First-principles data

formula; case; theory; remark; initial-state ΔBE(O 1s) vs. the O mean in the defect-free film [eV]; initial-state O 1s core-level shift (CLS) from the same atom's binding energy in the pristine structure [eV]
low-density amorphous structure of InGaZnO₄ at 4.75 grams per cubic centimetre; "O atom (bonded to 1 In and 3 Zn; 3.46 Å from the defect) at an O vacancy holding two H (charge +2; as one H on metal and a hydroxyl; the missing O was bonded to 2 In, 1 Ga and 1 Zn; nearest metals Zn at 2.0 Å, Ga at 2.1 Å, In at 2.6 Å, In at 2.7 Å and Ga at 3.3 Å)"; r2SCAN meta-GGA; "not checked against measurements; a learned potential made the glass; without the cell's charged background, about 0.2 eV higher per unit of positive charge; with the core hole its sign may differ"; 0.19; 0.42